Calculated properties

## ScHfTi2O4 (P2/m)
SevenNet-l3i5 (machine-learned potential) results
enthalpy of formation: -2.45 eV per atom